Simulation summary

r2SCAN-D4//ωB97X-D3(BJ) predicts that gaseous Ti(iPr)(OMe)3 (name: isopropyltrimethoxotitanium) (remark: not checked against measurements) has an IP_vert of 7.76 eV, an adiabatic ionization potential of 6.99 eV, an adiabatic electron affinity (EA_a) of -0.01 eV and an anion vertical detachment energy of 0.67 eV.